Simulation summary

1. Th3BiSb3 (R3c), (02-21) surface: r2SCAN+rVV10 γ<sub>surf</sub> 1.11 J m⁻²
2. Mo3Mn (Pm-3n), (210) surface: r2SCAN γ<sub>surf</sub> 2.86 J m⁻²
3. Zr<sub>3</sub>Mn<sub>3</sub>GaSn<sub>4</sub> (P6<sub>3</sub>/mmc), (10-11) facet: r2SCAN γ<sub>surf</sub> 1.34 J m⁻²
4. MnSi (P2<sub>1</sub>/c), (010) facet: r2SCAN γ<sub>surf</sub> 1.71 J m⁻²
5. Ti2C (Fd-3m), (311) surface: r2SCAN γ<sub>surf</sub> 2.63 J m⁻²
6. Tl<sub>3</sub>In<sub>2</sub>O<sub>5</sub>(OH)<sub>5</sub> (Pnma), (010) facet: r2SCAN+rVV10 γ<sub>surf</sub> 0.74 J m⁻²
7. Fe<sub>3</sub>ReO<sub>8</sub> (P1), (01-4) facet: r2SCAN (remark: perhaps lowered by a distortion) γ<sub>surf</sub> 0.52 J m⁻²
8. ilmenite KSbO<sub>3</sub>, (0001) facet: r2SCAN+rVV10 γ<sub>surf</sub> 0.38 J m⁻²
9. NaSbO3 (Pm-3m), (210) surface: r2SCAN (remark: may be polar) γ<sub>surf</sub> 1.42 J m⁻²
10. Ba4Bi2Te (I-42d), (213) surface: r2SCAN γ<sub>surf</sub> 0.50 J m⁻²
11. SrNi<sub>5</sub> (Pnma), (001) facet: r2SCAN γ<sub>surf</sub> 1.41 J m⁻²
12. Cs<sub>2</sub>LaF<sub>5</sub> (Pnma), (001) facet: r2SCAN γ<sub>surf</sub> 0.26 J m⁻²